Relaxed structures from a DFT study of the reaction TiBr4* + H* → TiBr3* + HBr* on Si-terminated C54-TiSi2(111) precovered with 17.6 H per nm²

They can include metastable forms and reference structures, such as a clean host or a free molecule. Learned potentials proposed many of the starting structures, and made any amorphous part.

A slab (H24Si48Ti24), relaxed in rev-vdW-DF2 with the first 30 atoms held:
96
Lattice="11.8869 0 0 -3.2621 11.4608 0 0 0 25" pbc="T T F"
Si 0.07 2.651 6
Si 6.014 2.651 6
Si 2.945 6.471 6
Si 8.889 6.471 6
Si -0.123 10.292 6
Si 5.82 10.292 6
Si 3.042 1.896 6.934
Si 8.986 1.896 6.934
Si -0.026 5.716 6.934
Si 5.917 5.716 6.934
Si 2.849 9.536 6.934
Si 8.792 9.536 6.934
Ti 5.072 0.384 7.256
Ti 11.016 0.384 7.256
Ti 2.004 4.204 7.256
Ti 7.947 4.204 7.256
Ti -1.065 8.024 7.256
Ti 4.879 8.024 7.256
Ti -0.968 3.448 8.19
Ti 4.975 3.448 8.19
Ti 1.907 7.269 8.19
Ti 7.85 7.269 8.19
Ti -1.162 11.089 8.19
Ti 4.782 11.089 8.19
Si 1.062 1.936 8.512
Si 7.005 1.936 8.512
Si 3.937 5.757 8.512
Si 9.88 5.757 8.512
Si 0.868 9.577 8.512
Si 6.812 9.577 8.512
Si 4.031 1.198 9.441
Si 9.963 1.199 9.411
Si 0.937 5.035 9.406
Si 6.858 5.007 9.418
Si -2.103 8.837 9.421
Si 3.839 8.827 9.399
Si 8.825 3.445 9.71
Si 2.895 3.457 9.721
Si -0.149 7.258 9.723
Si 5.79 7.296 9.737
Si 2.702 11.069 9.685
Si 8.68 11.084 9.696
Si -0.046 2.634 10.634
Si 5.781 10.343 10.648
Si 5.865 2.667 10.747
Si 2.84 6.46 10.651
Si 8.831 6.508 10.655
Si -0.275 10.295 10.771
Ti 7.907 1.135 10.884
Ti 2.009 1.181 11.002
Ti -1.068 4.947 10.983
Ti 4.85 4.97 11.007
Ti 1.864 8.774 10.973
Ti 7.798 8.809 11.042
Ti 4.976 0.356 11.938
Ti 10.891 0.417 11.865
Si 9.707 2.577 12.027
Ti 1.728 4.163 11.954
Ti 7.873 4.194 12.031
Si 6.731 6.51 12.022
Ti -1.18 7.967 11.98
Ti 4.784 8.061 12.025
Si 3.751 10.414 11.959
Si 0.878 6.569 12.147
Si 3.867 2.804 12.276
Si -2.256 10.425 12.299
H 3.317 1.117 12.392
H 2.942 8.311 12.446
H -0.143 4.506 12.477
H 9.025 8.654 12.481
H 4.819 4.891 12.876
Si 0.755 9.524 12.933
Si 3.502 5.899 13.032
Si 7.07 1.742 13.185
Si 1.047 1.767 13.25
Si 10.006 5.642 13.233
Si 6.845 9.658 13.221
H 9.012 3.307 13.301
H 5.85 7.092 13.289
H 5.238 9.349 13.429
H 6.579 11.217 13.392
H 11.375 1.451 13.462
H 0.863 3.316 13.529
H 6.784 3.302 13.466
H 2.691 4.565 13.54
H 8.392 5.417 13.465
H 9.827 7.198 13.521
H 5.626 1.204 13.556
H 0.819 10.943 13.617
H 4.103 2.773 13.76
H -0.327 8.786 13.779
H -2.005 10.365 13.788
H 7.756 1.356 14.463
H 1.616 1.34 14.57
H -1.371 5.202 14.572
H 7.325 9.275 14.593
